DFT results

crystal; symmetry; case; functional; calculated VBM–CBM gap [eV]; measured
cubic Cs₂RbRhCl₆; Fm3̄m, #225; -; WC; 1.7; -
LaBi4AgS8; R3m; on the lattice of LaIn4AgS8; LC-ωPBE; 5.8; -
triclinic Li₆Cl₂I₃Br; P1, #1; -; PBEsol+D3; 4.1; -
cubic Al₄PN₃; Pm3̄m, #221; -; DFT-HSE06; 1.7; -
monoclinic Mg₁₀GdY; C2/m, #12; -; DFT-HSE06; 0.0; -
TaNbCo2Si2; P-4m2; -; DFT-HSE06; 1.7; -
monoclinic TiZrSnS₆; Cm, #8; (001) biaxial strain, ε = -1.6%; rVV10; 0.4; -
monoclinic In₃GaP₃As; Cm, #8; (001) biaxial strain, ε = -2.4%; DFT (LDA); 0.2; -
monoclinic Ca₂LaTaO₆; C2/m, #12; -; DD-r2SCANH+SOC; 5.9; -
monoclinic Ga₂Al₄N₃As₃; Cm, #8; +1.6% [100] uniaxial strain; DFT-r2SCAN; 0.0; -
CsLiI2; P4/nmm; +1.5% uniaxial strain along [001]; GW (G0W0@r2SCAN); 5.6; -
rhombohedral Nb₃C₂; R3̄c, #167; in the Zr₃C₂ lattice; DFT-r2SCAN; 0.0; -
cubic NaLiTe; F4̄3m, #216; -; DFT-r2SCAN; 3.1; -
In2Al2PAs3; P3m1; -; HSE12+SOC; 1.4; -
rhombohedral CdInSbS; R3m, #160; -; M08-SO; 1.0; -
orthorhombic InGa₃Sb₃As; Pmm2, #25; -0.75% [100] uniaxial strain; DFT-PBEsol; 0.0; -
tetragonal CaLiIn₅; P4/mmm, #123; -; DFT-HSE06; 0.0; -
pyroxene-type BiGaO₃; -; +1.2% [001] uniaxial strain; DD-r2SCANH; 3.8; -
c-Zr3N4; I-43d; -1% biaxial strain in the (001) plane; DFT-PBEsol; 0.7; unstrained Zr3N4 (cubic (c-Zr3N4), I-43d): band gap = 1.6 eV
rhombohedral Sn₂S₃; R3̄m, #166; -; DFT-r2SCAN; 0.0; Sn2S3 (Pnma): band gap = 1.09 eV
orthorhombic TiMoGe₄; F222, #22; -; DFT (LDA); 0.0; -
tetragonal NbAg₄; I4/m, #87; in the NbPd₄ lattice; DFT-HSE06; 0.0; -
trigonal BaIrPdO₆; P312, #149; (0001) biaxial strain, ε = -2.4%; BLYP; 0.0; -
Ti2Ta2SeS; Imma; -; HSE06+D3(BJ); 0.0; -
stannite-type Cu₂ZnSnS₄; -; +1.5% [100] uniaxial strain; r2SCANh; 1.0; -
rhombohedral In₂Al₅Sb₄As₃; R3m, #160; -; AM05; 0.3; -
triclinic Mg₂Zn₄Se₃S₂Te; P1, #1; -; DFT-HSE06; 2.9; -
monoclinic Sr₂ZnCd₃Al₂Si₂; C2, #5; -; HISS; 0.0; -
rock-salt TaC; Fm3̄m, #225; (110) biaxial strain, ε = -1.5%; SCAN; 0.0; -
monoclinic Sb₃GaAlAs₅; Cm, #8; -; DFT-HSE06; 0.0; -
tetragonal ZnTl₂; I4/mcm, #140; -; HSE12s+SOC; 0.0; -
monoclinic SnGe₂Si₂; Cm, #8; -; DFT-r2SCAN; 0.3; -